| Crystal | Symmetry | Functional | Density [g/cm³] | Energy above competing phases [meV/atom] |
|---|---|---|---|---|
| H4P3O2Cl7 | P1, #1 | r²SCAN+D4 | 1.73 | 91 |